HfTi3Se5O3 in Pmm2, at p = 6 GPa by DFT (PBEsol) -> longest Hf bond length in the first coordination shell 1.993 Å, volume strain ε_V -6.026 %
MgHf2O5 in Cmcm, [010] axis strained uniaxially by -2.4% by r2SCAN meta-GGA -> longest Hf bond length in the first coordination shell 2.217 Å, average transverse strain 0.739 %
HfZrO4 in C2/m, (010) in-plane biaxial strain of -1% by DFT (PBE) -> longest Hf bond length in the first coordination shell 2.210 Å, lattice strain Δd/d_0 of the (010) planes 0.925 %
HfTa4C5 in C2/m, [010] axis strained uniaxially by -1.6% by DFT (PBEsol) -> longest Hf bond length in the first coordination shell 2.261 Å, average transverse strain 0.387 %
FeB-type HfSi in Pnma, [100] axis strained uniaxially by +0.5% by DFT (PBE) -> longest Hf bond length in the first coordination shell 2.902 Å, average transverse strain -0.145 %
o-HfO2 in Pca21, (001) in-plane biaxial strain of -1.2% by DFT (PBEsol) -> longest Hf bond length in the first coordination shell 2.199 Å, lattice strain Δd/d_0 of the (001) planes 0.819 %
Hf3Zr in Pmm2, at 2 GPa by DFT (PBEsol) -> longest Hf bond length in the first coordination shell 3.157 Å, volume strain ε_V -1.740 %
HfNb3O8 in Immm by r2SCAN meta-GGA -> longest Hf bond length in the first coordination shell 2.095 Å
Hf3ZrSe5Te3 in Pm, (001) in-plane biaxial strain of -3% by PBE+D3(BJ) -> longest Hf bond length in the first coordination shell 2.872 Å, lattice strain Δd/d_0 of the (001) planes 1.502 %
HfMoO5 in Pm, +1.5% biaxial strain in the (001) plane by DFT (PBE) -> longest Hf bond length in the first coordination shell 2.385 Å, lattice strain Δd/d_0 of the (001) planes -0.648 %
RbScHf2O6 in Amm2 by r2SCAN meta-GGA -> longest Hf bond length in the first coordination shell 2.173 Å
HfZr2TiO8 in Cmm2 by DFT (PBE) -> longest Hf bond length in the first coordination shell 2.108 Å
Hf2Zr3Se10 in C2/m, [010] axis strained uniaxially by -0.75% by DFT (PBE) -> longest Hf bond length in the first coordination shell 3.014 Å, average transverse strain 0.428 %
HfTi4N5 in Immm, at p = 4 GPa by DFT (PBE) -> longest Hf bond length in the first coordination shell 2.197 Å, volume strain ε_V -1.438 %
Hf2ZrTiO8 in P2/m, [001] axis strained uniaxially by +0.5% by DFT (PBEsol) -> longest Hf bond length in the first coordination shell 2.083 Å, average transverse strain -0.191 %
HfWO5 in Pmn21, (010) in-plane biaxial strain of +1% by DFT (PBEsol) -> longest Hf bond length in the first coordination shell 2.159 Å, lattice strain Δd/d_0 of the (010) planes -0.502 %
HfTiSiGe in Pm, (001) in-plane biaxial strain of -2% by DFT (PBEsol) -> longest Hf bond length in the first coordination shell 2.867 Å, lattice strain Δd/d_0 of the (001) planes 2.032 %
Hf2TiS6 in C2/m, (001) in-plane biaxial strain of -1% by r2SCAN+D3(BJ) -> longest Hf bond length in the first coordination shell 2.536 Å, lattice strain Δd/d_0 of the (001) planes 0.443 %
Hf3TiVN5 in Imm2, [010] axis strained uniaxially by -1% by DFT (PBE) (remark: doubtful) -> longest Hf bond length in the first coordination shell 2.269 Å, average transverse strain 0.200 %
HfSSe in C2/m, at 1.5 GPa by PBE+D3(BJ) -> longest Hf bond length in the first coordination shell 2.651 Å, volume strain ε_V -3.860 %
HfTi3O8 in Cm, (010) in-plane biaxial strain of -1.2% by DFT (PBEsol) -> longest Hf bond length in the first coordination shell 2.177 Å, lattice strain Δd/d_0 of the (010) planes 0.947 %
Hf2ZrTiN4 in Cm, (010) in-plane biaxial strain of +1.5% by DFT (PBEsol) -> longest Hf bond length in the first coordination shell 2.300 Å, lattice strain Δd/d_0 of the (010) planes -0.976 %
HfVO4 in Pc, (010) in-plane biaxial strain of -0.75% by DFT (PBEsol) -> longest Hf bond length in the first coordination shell 2.213 Å, lattice strain Δd/d_0 of the (010) planes 0.850 %
Hf5S6Se4 in Cm, (001) in-plane biaxial strain of -1% by PBE+D3(BJ) -> longest Hf bond length in the first coordination shell 2.665 Å, lattice strain Δd/d_0 of the (001) planes 0.386 %
HfTiSi4 in Amm2, +2% uniaxial strain along [100] by DFT (PBEsol) -> longest Hf bond length in the first coordination shell 2.937 Å, average transverse strain -0.563 %
HfZrSi2 in Pmc21 by DFT (PBE) -> longest Hf bond length in the first coordination shell 2.913 Å
HfV3Si8 in Amm2, [001] axis strained uniaxially by +1.5% by DFT (PBEsol) -> longest Hf bond length in the first coordination shell 2.837 Å, average transverse strain -0.398 %
ZrSnHf2Si4O16 in Immm, (001) in-plane biaxial strain of -1.2% by DFT (PBE) -> longest Hf bond length in the first coordination shell 2.087 Å, lattice strain Δd/d_0 of the (001) planes 0.856 %
Hf3SnO8 in Pmm2, +1% uniaxial strain along [100] by DFT (PBE) -> longest Hf bond length in the first coordination shell 2.081 Å, average transverse strain -0.375 %
Hf2TiVN4 in Cmmm, (001) in-plane biaxial strain of +2% by DFT (PBEsol) -> longest Hf bond length in the first coordination shell 2.217 Å, lattice strain Δd/d_0 of the (001) planes -1.237 %
HfTi2VO8 in Cm, (001) in-plane biaxial strain of +3% by DFT (PBE) -> longest Hf bond length in the first coordination shell 2.224 Å, lattice strain Δd/d_0 of the (001) planes -1.998 %
HfZrTi2Si4 in Pm, (001) in-plane biaxial strain of +2.4% by DFT (PBEsol) -> longest Hf bond length in the first coordination shell 2.811 Å, lattice strain Δd/d_0 of the (001) planes -1.941 %